Computed values

[PBEsol on HSE06 geometries] AlN, carbon incorporated on the nitrogen sublattice neighboring carbon incorporated on the nitrogen sublattice (C(N)–C(N)), charge -1, spin 1/2, about Cs symmetry, nucleus: Al with 3 N at 1.90 to 1.91 Å and 1 C at 1.91 Å, 3.63 Å from the atom with the most spin, mean of 2 alike (remark: the isotropic part lacks core polarization): isotropic ²⁷Al hyperfine coupling a = -13.8 MHz, axial ²⁷Al hyperfine coupling b (A∥ = a + 2b) = 0.59 MHz